First-principles data

| crystal | system | theory | remark | result |
|---|---|---|---|---|
| OH-terminated α-cristobalite SiO₂(101) with 4.9 single Si-OH groups per nm² | band of the rock of NH2 bonded to Hf and N (mixed with the twist of NH2 bonded to Hf and N; one mode per cell) at the reacting site after the step O-HfCl3* + N2H4 → O-HfCl2(NHNH2)* + HCl (earlier: HfCl4 binds at O-H and loses Cl as HCl), 1.6 nm² per periodic cell | DFT-PBEsol | such values missed their lab check in r2SCAN+rVV10; the product may have lower forms | harmonic wavenumber 576 cm-1 |
| oxygen interstitial in a-InGaZnO₄ | site of a peroxide dumbbell at defect charge 0, one O lying 1.95 and 2.06 Å from two Zn atoms, its partner 1.90 Å from Ga and 2.32 Å from In | DD-PBE0 | a learned potential made the glass; not checked against measurements, and a related check on crystals missed; a single hole may be bound too weakly; one site in one model | effective correlation energy U -1.65 eV |